Calculated properties

At the r2SCAN+rVV10 level, an F atom (bonded to 3 Pd of the surface; one of 2 alike) of reacted XeF2 (split into Xe (on Pd) and 2 × F (on Pd)) on bare Pd(111) (coverage 0.95 per nm²) (remark: other products may be lower) shows a shortest F–Pd_surf bond distance of 2.19 Å, a largest F(adsorbate)–Pd(surface) bond distance of 2.29 Å and a z − z(top heavy atom of the adsorbate-free surface) of 1.5 Å.